Simulation summary

- CaSc2CSn (P4/mmm): PET-OMAD-S (machine-learned potential) (remark: without LO-TO splitting) highest Γ-point phonon frequency 475 1/cm
- Sn3Si3N8 (C2): PET-OMat-S+D3(BJ) (machine-learned potential) (remark: without LO-TO splitting) highest Γ-point phonon frequency 927 1/cm
- FeIr4Ni2Pd intermetallic (Pm): SevenNet-0 (machine-learned potential) (remark: without LO-TO splitting) highest Γ-point phonon frequency 226 1/cm
- Ba2AsBr (R-3m): DFT-PBEsol (remark: without LO-TO splitting) highest Γ-point phonon frequency 141 1/cm
- TbCuC2 (Amm2): SevenNet-0 (machine-learned potential) (remark: without LO-TO splitting) highest Γ-point phonon frequency 1455 1/cm
- Ti3WO8 (titanium tungsten oxide) (Immm): PET-OMat-S (machine-learned potential) (remark: without LO-TO splitting) highest Γ-point phonon frequency 714 1/cm
- HfZrAsP (P-6m2): hybrid DFT (HSE06) (remark: without LO-TO splitting) highest Γ-point phonon frequency 388 1/cm
- HfRhIn5 intermetallic (P4/mmm): DFT-PBEsol (remark: without LO-TO splitting) highest Γ-point phonon frequency 205 1/cm
- SrAg2Te2 (strontium silver telluride) (I4/mmm): HISS (remark: without LO-TO splitting) highest Γ-point phonon frequency 132 1/cm
- In6PAs2Sb3 (P1): PET-MAD-S 1.6 (machine-learned potential) (remark: without LO-TO splitting) highest Γ-point phonon frequency 292 1/cm
- ZrNbO4 (I-4m2): SevenNet-l3i5 (machine-learned potential) (remark: without LO-TO splitting) highest Γ-point phonon frequency 502 1/cm
- wurtzite GeC (P63mc), -1.5% biaxial strain in the (0001) plane: DFT-PBEsol (remark: without LO-TO splitting) highest Γ-point phonon frequency 767 1/cm
- Ta5Ti3 intermetallic (Im-3m): PET-OMat-S (machine-learned potential) (remark: without LO-TO splitting) highest Γ-point phonon frequency 203 1/cm
- PtSeO4 (Cmcm): DFT-PBEsol (remark: without LO-TO splitting) highest Γ-point phonon frequency 789 1/cm
- Pb4Sn3S7 (lead tin sulfide) (R3m): SevenNet-0 (machine-learned potential) (remark: without LO-TO splitting) highest Γ-point phonon frequency 231 1/cm
- AgAu2Sb (silver gold antimonide) (Pmmm): SevenNet-l3i5 (machine-learned potential) (remark: doubtful: it relaxed to a cell whose proportions differ from the given one's by over 8%; without LO-TO splitting) highest Γ-point phonon frequency 130 1/cm
- ScHf4Tl5 intermetallic (P4/mmm): PET-OMat-S (machine-learned potential) (remark: without LO-TO splitting) highest Γ-point phonon frequency 181 1/cm
- Na3ClBr2 (P-3m1): HSEsol+SOC (remark: without LO-TO splitting) highest Γ-point phonon frequency 217 1/cm
- Lu3In3Se2S4 (P1): PET-OMAD-S (machine-learned potential) (remark: without LO-TO splitting) highest Γ-point phonon frequency 263 1/cm
- Zr4NiPdGe2Si2 (Cm): PET-OMat-S (machine-learned potential) (remark: without LO-TO splitting) highest Γ-point phonon frequency 386 1/cm
- Zr7W6O30 (P3): DFT-PBEsol (remark: without LO-TO splitting) highest Γ-point phonon frequency 972 1/cm
- PbHgZnTe3 (lead mercury zinc telluride) (I4mm): PET-MAD-S 1.6 (machine-learned potential) (remark: without LO-TO splitting) highest Γ-point phonon frequency 139 1/cm
- NbCu2Al intermetallic (P4/mmm): PET-OMat-S (machine-learned potential) (remark: without LO-TO splitting) highest Γ-point phonon frequency 283 1/cm
- Pd3NiCu2 intermetallic (P4/mmm): DFT-PBEsol (remark: without LO-TO splitting) highest Γ-point phonon frequency 229 1/cm
- CoNi2Sn8 intermetallic (P-1): DFT-PBEsol (remark: without LO-TO splitting) highest Γ-point phonon frequency 274 1/cm
- PtNiCu2Al6 (P3m1): PET-OMat-S (machine-learned potential) (remark: without LO-TO splitting) highest Γ-point phonon frequency 365 1/cm
- SnSi8C (R3m): PET-OMat-S (machine-learned potential) (remark: without LO-TO splitting) highest Γ-point phonon frequency 725 1/cm
- Rb2YBiS4 (rubidium yttrium bismuth sulfide) (P2/m): PET-OMAD-S (machine-learned potential) (remark: without LO-TO splitting) highest Γ-point phonon frequency 257 1/cm
- SrSnZr2O6 (strontium tin zirconium oxide) (R3): DFT-PBEsol (remark: without LO-TO splitting) highest Γ-point phonon frequency 642 1/cm
- ZrMoSi2C4 (P3m1): MACE-MPA-0 (machine-learned potential) (remark: doubtful: it relaxed to a cell whose proportions differ from the given one's by over 8%; without LO-TO splitting) highest Γ-point phonon frequency 697 1/cm
- Sc4Co3 intermetallic (R-3m): SevenNet-0 (machine-learned potential) (remark: without LO-TO splitting) highest Γ-point phonon frequency 225 1/cm
- ScTiCo2 intermetallic (P4/mmm): PET-OMat-S (machine-learned potential) (remark: without LO-TO splitting) highest Γ-point phonon frequency 305 1/cm